First-principles data

Ba2 Ca1 Nb1 O6 in C2/m, No. 12 / PBEsol / N(E) within ~0.2 eV of EF 0.959 states/eV per atom / shear modulus (VRH average) 40.07 GPa / Young's modulus (Voigt–Reuss–Hill average) 107.4 GPa / Poisson's ratio (Hill) 0.340 / vL (polycrystal) 5.441 km s⁻¹ / S-wave velocity of the polycrystalline material 2.682 km s⁻¹
3R-YCuO2, -2% uniaxial strain along [11-20] / r2SCAN / softest optical mode frequency at q = 0 (negative if unstable) 126.6 cm^-1 / direction-averaged optical dielectric constant 4.651 / directionally averaged long-wavelength refractive index 2.157
C6 Mo1 Si2 W3 in P3m1, No. 156 / MS-B86bl / formation enthalpy 0.45 eV per atom
Bi1 Lu2 O6 Sb1 in R3, No. 146, -1% biaxial strain in the (0001) plane / PET-MAD-S 1.6 (machine-learned potential) / volume per atom 15.8 Å^3/atom
Al1 Na1 O4 V1 in I-4, No. 82 / LDA / N(E) within ~0.2 eV of EF 0.594 states/eV per atom / spin polarization ratio near the Fermi energy 99.99 % / largest local spin magnetic moment μ_spin 0.879 μ_B
Ba1 Cu3 O4 in Cmmm, No. 65, +3% biaxial strain in the (010) plane / HSE06 (remark: doubtful) / largest local spin magnetic moment μ_spin 0.647 μ_B
Cu5 Sc1 in P6/mmm, No. 191 / r2SCAN+rVV10 / formation enthalpy -0.13 eV per atom
Sc2TaC2 in C2/c / MACE-MPA-0 (machine-learned potential) / softest optical mode frequency at q = 0 (negative if unstable) 115.4 cm^-1